DFT results

When the (100) surface of Fr2WOCl5 [I4mm] (14.3 Å film) is calculated with HISS, the average DOS within approximately ±0.2 eV of the Fermi level is 0.525 states/eV per atom.
We ran optPBE-vdW on YCu3P2 [P-3m1] and found that its average DOS within approximately ±0.2 eV of the Fermi level is 0.079 states/eV per atom.
When a TiNiCu2(010) slab [P21/m] (3.8 Å film) is calculated with DFT-r2SCAN, the average DOS within approximately ±0.2 eV of the Fermi level is 0.633 states/eV per atom.
We ran DFT-r2SCAN on a film, in (010) orientation, of AuAg4Sn (about 9 Å thick (on the ordered crystal's own axes), with In for the outermost Sn) and found that its average DOS within approximately ±0.2 eV of the Fermi level is 0.368 states/eV per atom.
We ran DFT-r2SCAN on SrCu4Ga4 [I4/m] and found that its average DOS within approximately ±0.2 eV of the Fermi level is 0.180 states/eV per atom.
When Ca3Pd2In3Ge [P-62m] is calculated with r²SCAN+D3(BJ)-ATM (remark: doubtful), the average DOS within approximately ±0.2 eV of the Fermi level is 0.353 states/eV per atom.
We ran HSEsol on Au3In4Sn2 [I-4m2] (remark: doubtful) and found that its average DOS within approximately ±0.2 eV of the Fermi level is 0.282 states/eV per atom.
When the (100) surface of MgPdGa [Pnma] (5.8 Å film) is calculated with DFT-PBEsol, the average DOS within approximately ±0.2 eV of the Fermi level is 0.480 states/eV per atom.
We ran DFT-PBEsol on a ScCrAs2(11-20) slab [R-3m] (5.6 Å film) and found that its average DOS within approximately ±0.2 eV of the Fermi level is 0.775 states/eV per atom, its electron spin polarization in an energy window around EF is 56.57 % and its highest spin magnetic moment among all atomic sites is 2.833 μB.
We ran DFT-r2SCAN on a Rh2AgSi(110) slab [P4/mmm] (6.1 Å film) and found that its average DOS within approximately ±0.2 eV of the Fermi level is 0.682 states/eV per atom.
When Rh4Ni5 [I4/mmm] is calculated with DFT-HSE06 (remark: doubtful: the cells may be in different spin or electronic states, so their differences needn't come from the stated change), the average DOS within approximately ±0.2 eV of the Fermi level is 0.487 states/eV per atom and the electron spin polarization in an energy window around EF is -52.10 %.
We ran HISS on the (110) surface of ZrAg2In [Fm-3m] (4.7 Å film) and found that its average DOS within approximately ±0.2 eV of the Fermi level is 0.598 states/eV per atom.
We ran DFT (LDA) on a film, in (001) orientation, of RhPt2Bi4 (about 12 Å thick (on the ordered crystal's own axes)) and found that its average DOS within approximately ±0.2 eV of the Fermi level is 0.591 states/eV per atom.
We ran DFT-r2SCAN on a La3Si2C2(100) slab [I4/mmm] (7.6 Å film) and found that its average DOS within approximately ±0.2 eV of the Fermi level is 0.725 states/eV per atom.
We ran optPBE-vdW on a Sc2NbSi2(101) slab [P4/mbm] (13.0 Å film) and found that its average DOS within approximately ±0.2 eV of the Fermi level is 0.872 states/eV per atom.
When Ag5Se [P-62m] is calculated with DFT-PBEsol, the average DOS within approximately ±0.2 eV of the Fermi level is 0.148 states/eV per atom.
When a (101) film of TaAu (about 12 Å thick ({111} on the underlying cubic axes), with Zr for the outermost Ta) is calculated with DFT-HSE06, the average DOS within approximately ±0.2 eV of the Fermi level is 0.548 states/eV per atom.
We ran DFT-r2SCAN on a PdNiGeSi(010) slab [Pmc21] (11.8 Å film) and found that its average DOS within approximately ±0.2 eV of the Fermi level is 0.462 states/eV per atom.
We ran DFT-HSE06 on Au2SnBi2 [P21/m] and found that its average DOS within approximately ±0.2 eV of the Fermi level is 0.332 states/eV per atom.
We ran optB88-vdW on Y2Cu2Ga [Cmmm] and found that its average DOS within approximately ±0.2 eV of the Fermi level is 0.705 states/eV per atom.
When CoCu3In6 [P3m1] is calculated with DFT-HSE06, the average DOS within approximately ±0.2 eV of the Fermi level is 0.252 states/eV per atom.
We ran DFT-r2SCAN on a CaAg2Ga(10-10) slab [R-3m] (6.5 Å film) and found that its average DOS within approximately ±0.2 eV of the Fermi level is 0.471 states/eV per atom.
We ran DFT-r2SCAN on Ag4SbSe4 [C2/m] (remark: doubtful) and found that its average DOS within approximately ±0.2 eV of the Fermi level is 0.268 states/eV per atom.
We ran r²SCAN+SOC on an IrCu(100) slab [C2/m] (10.7 Å film) and found that its average DOS within approximately ±0.2 eV of the Fermi level is 1.097 states/eV per atom.
When a SrMg2PtGe(100) slab [I4mm] (4.4 Å film) is calculated with SG4 (remark: doubtful), the average DOS within approximately ±0.2 eV of the Fermi level is 0.485 states/eV per atom.
We ran WC on a film, in (110) orientation, of TiRu (about 9 Å thick) and found that its average DOS within approximately ±0.2 eV of the Fermi level is 0.702 states/eV per atom.
We ran rev-vdW-DF2 on an ordered Ba0.75Sr0.25(11-20) slab [P-6m2] (8.6 Å film) (remark: doubtful) and found that its average DOS within approximately ±0.2 eV of the Fermi level is 1.490 states/eV per atom.
We ran rev-vdW-DF2 on a sheet of FeCoPBr [Pmm2] (1 layer) and found that its average DOS within approximately ±0.2 eV of the Fermi level is 0.686 states/eV per atom.
When AuSn2Sb [R3m] is calculated with r²SCAN+rVV10, the average DOS within approximately ±0.2 eV of the Fermi level is 0.477 states/eV per atom and the mean Fermi speed is 8.898 10⁵ m/s.
We ran DFT-r2SCAN on Ca2Ag6Zn [P-3m1] (remark: doubtful) and found that its average DOS within approximately ±0.2 eV of the Fermi level is 0.230 states/eV per atom.
We ran DFT-PBEsol on a Ti4W(010) slab [P21/m] (6.9 Å film) and found that its average DOS within approximately ±0.2 eV of the Fermi level is 1.645 states/eV per atom.
We ran DFT-HSE06 on a Hf2Zr2CN(100) slab [Cmmm] (15.1 Å film) and found that its average DOS within approximately ±0.2 eV of the Fermi level is 0.438 states/eV per atom.